PBEsol gives Ga2InN3 (Cm) (-3% uniaxial strain parallel to [010]) a calculated lowest direct band-gap energy E_dir of 0.530 eV.
HSE06@PBE gives tetragonal potassium hexachlorostannate a calculated lowest direct band-gap energy E_dir of 3.998 eV.
SevenNet-l3i5+D3(BJ) (machine-learned potential) predicts that Ga2SeS (P3m1) (+2% uniaxial strain along [1-100]) has a strain energy E_s of 2.045 meV atom⁻¹ and a uniaxial stress (tension positive) of 1.429 GPa.
MACE-MPA-0 (machine-learned potential) predicts that Ga2Li3Ag3 (P-6m2) (remark: without LO-TO splitting) has a top zone-centre optical mode of 361 cm^-1.
r²SCAN gives HgZnMgTe3 (Imm2) ((001) plane strained biaxially by -2%) a lattice parameter a of 4.415 angstrom, a cell parameter along the b axis of 4.431 angstrom, a lattice parameter c of 19.64 angstrom, a density of 5.818 g cm⁻³, an average distance from each atom to its closest neighbor of 2.722 angstrom and a shortest Hg–X distance (X in the first shell) of 2.818 angstrom.
PBEsol predicts that TaBiSr2O6 (Pmm2) (remark: doubtful) has a directionally averaged hole effective mass (harmonic mean) of 1.153 mₑ.
optB88-vdW gives AlIn4N5 (R3m) an E_f of -0.40 eV atom⁻¹.
PET-OMAD-S (machine-learned potential) gives VGaS4 (Cmmm) (remark: without LO-TO splitting) a top zone-centre optical mode of 393 cm^-1.